compound  space group  case  theory  result
orthorhombic LiO3 (lithium ozonide)  Imm2  (110) face, outermost layer O, subsurface LiO, from the bulk band edges  r²SCAN  electron affinity 4.92 eV
bixbyite indium oxide  -  Ga_In-V_In associate  HSE  pair binding energy (Fermi energy at mid-gap, energy released on pairing) 0.42 eV; pair binding energy (Fermi energy at the conduction band edge, energy released on pairing) 0.01 eV; pair binding energy (neutral defects, energy released on pairing) 0.42 eV
zinc-blende GaN  F-43m  N on Ga's site  r2SCAN with HSE06 band edges  number of unpaired electrons per defect of charge +2 0.00; number of unpaired electrons per defect of charge +1 1; number of unpaired electrons per defect of charge 0 0.00; number of unpaired electrons per defect of charge -1 1
Fe2VGa  Fm-3m  -  r²SCAN  V/N 12.2 Å³/atom